Compound; Symmetry; System; Method; Remark; Result
sinoite (disilicon dinitride oxide); -; defect pair of O-site F and O-site F, charge -1, spin 1/2, about Cs symmetry, nucleus: N with 3 Si at 1.72 to 1.77 Å, 1.77 Å from the atom with the most spin, mean of 2 alike; r2SCAN on HSE06 geometries; this charge is never the stable one; "¹⁴N nuclear quadrupole coupling constant -2.40 MHz; net spin within the atom's Voronoi cell 0.040 electrons"
wurtzite aluminum nitride; No. 186; Al-site Ag, charge -1, spin 1/2, about C3v symmetry, nucleus: N with 3 Al at 1.81 to 1.84 Å and 1 Ag at 2.18 Å, 3.49 Å from the atom with the most spin, mean of 3 alike; r2SCAN on HSE06 geometries; -; "¹⁴N nuclear quadrupole coupling constant 1.03 MHz; net spin within the atom's Voronoi cell 0.070 electrons"
β-Si3N4; P63/m; Os on Si's site, charge -1, spin 1/2, about Cs symmetry, nucleus: N with 3 Si at 1.72 to 1.75 Å, 4.55 Å from the atom with the most spin, mean of 2 alike; r2SCAN on HSE06 geometries; -; "¹⁴N nuclear quadrupole coupling constant -2.26 MHz; net spin within the atom's Voronoi cell 0.010 electrons"
wurtzite GaN; P63mc; As on N's site next to Fe on Ga's site, charge +1, spin 2, about C3v symmetry, nucleus: N with 1 Fe at 1.91 Å and 3 Ga at 1.95 to 1.98 Å, 1.91 Å from the atom with the most spin, mean of 3 alike; PBEsol on HSE06 geometries; "may be spin-contaminated; the sign means little, as η is near 1"; ¹⁴N nuclear quadrupole coupling constant 0.57 MHz
h-boron nitride; No. 194; defect pair of B-site Be and B-site Be, at the measured lattice, charge -1, spin 1/2, about C2 symmetry, nucleus: N with 1 B at 1.41 Å and 2 Be at 1.58 Å, with the most spin; r2SCAN on HSE06 geometries; -; "¹⁴N nuclear quadrupole coupling constant 5.76 MHz; net spin within the atom's Voronoi cell 0.657 electrons"
polar orthorhombic hafnia; No. 29; defect pair of Hf-site Al and O-site N, charge +1, spin 1/2, on the O site with 3 Hf at a mean 2.10 Å, about C1 symmetry, nucleus: N with 1 O at 1.41 Å, 1 Al at 1.93 Å and 1 Hf at 2.34 Å, part of the defect and with the most spin; r2SCAN on HSE06 geometries; the electron may be partly the host's own; "¹⁴N nuclear quadrupole coupling constant -6.76 MHz; net spin within the atom's Voronoi cell 0.801 electrons"